Computed values

r²SCAN+rVV10 predicts that the reaction GeH4(g) + H* → GeH3* + H2(g) (exchange with a surface group; the molecule's Ge atom gives one of its own H atoms to the leaving group, and takes the surface's) at a surface Si atom that is rebonded to a step on H/Si(001)-(2×1) with rebonded SB-type steps (4.73 nm² cell) has a bond distance of the new Ge-Si bond in the product state of 2.37 Å and a bond distance of the new Ge-H bond in the product state of 1.53 Å.